First-principles data

atomic F on the Rh(110) surface (1.6 F atoms/nm², most stable site) was studied in r²SCAN+rVV10 on rescaled rev-vdW-DF2 geometries (remark: the same calculation in rev-vdW-DF2 missed its lab check on pure metals), where its F adsorption energy relative to gas-phase HF − ½ H₂, negative when exothermic equals -0.37 eV.
Within rev-vdW-DF2, atomic C on the N-terminated ε-TaN(10-11) surface (1.2 C atoms/nm², most stable site) (remark: this method missed its lab check on pure metals) is found to have a C adatom binding energy (gas reference: CH₄ − 2 H₂, exothermic negative) of 1.78 eV.
The reaction GaCH3(g) → GaCH3* (adsorption of a growth species) on clean AlAs(001)-c(4×4)β surface (1.28 nm² cell) was studied in HSE06-D3(BJ)//r²SCAN+rVV10 (remark: not checked against measurements; a bond of the slab itself opens), where its ΔEad, negative if the adsorbate is bound equals -2.21 eV.
Within r²SCAN+rVV10, one H₂ molecule on free-standing monolayer 1H-MoTe₂ with a single Te vacancy in the top face (remark: r2SCAN+rVV10 missed its lab check on the few such cases measured; the molecule can also react with the sheet) is found to have an upper-side physisorption energy E_ads, negative for binding of -0.078 eV.
The reaction InCl(g) → InCl* (adsorption of a growth species) on clean GaAs(001)-(2×4)β2 (2.55 nm² cell) was studied in RPBE//r²SCAN+rVV10 (remark: not checked against measurements), where its reaction energy for adsorption (negative if exothermic) equals -0.52 eV.
Within rev-vdW-DF2//r²SCAN+rVV10, the reaction InCl(g) → InCl* (adsorption of a growth species) on clean mixed-dimer InP(001)-2×4 (2.77 nm² cell) (remark: not checked against measurements) is found to have a ΔEad, negative if the adsorbate is bound of -1.31 eV.
Within HSE06-D3(BJ) on r²SCAN+rVV10 geometries, one He atom on free-standing graphene with a trivacancy (remark: r2SCAN+rVV10 missed its lab check on the few such cases measured) is found to have an E_ads (physisorption, negative = bound) of -0.022 eV.
one H2O molecule on free-standing graphene with a trivacancy was studied in HSE06-D3(BJ) on r²SCAN+rVV10 geometries (remark: r2SCAN+rVV10 missed its lab check on the few such cases measured; the molecule can also react with the sheet), where its E_ads (physisorption, negative = bound) equals -0.153 eV.